Computed values

Within r2SCAN, hexagonal Fe3Ir8Ge in P-62m is found to have a net magnetic moment μ of 0.00 μ_B/atom.

Within r²SCAN+U, CuPdO2 in P2/m is found to have a volume of 11.7 Å³/atom.